{"formula": "GaN/Si₃N₄ heterostructure formed on the polar surfaces of GaN", "case": "N atom (bonded to 2 H at 1.01 Å and 1 Si at 1.70 Å; bonded to the added H; 1.6 Å into the amorphous Si3N4 from the interface at the N face (000-1) of GaN) at interstitial H (charge +1; 1.9 Å into the amorphous Si3N4 from the interface at the N face (000-1) of GaN) in a stack", "xc": "PBEsol ΔSCF on HSE06 geometries", "remark": "atoms' shifts narrowly missed their lab check; one small model of the interface", "core-level N 1s binding-energy shift (relative to the same atom without the defect) [eV]": 0.49, "initial-state part of the N 1s shift (relative to the same atom without the defect) [eV]": -0.16, "final-state (screening) part of the N 1s shift (relative to the same atom without the defect) [eV]": 0.65}